Ti substituting for W at the (211) twin boundary in C11b WSi2, one impurity atom per 0.85 nm² | PBEsol (remark: not checked against measurements) | segregation energy from a substitutional site in bulk WSi2 (negative if bound) (most stable site) -0.38 eV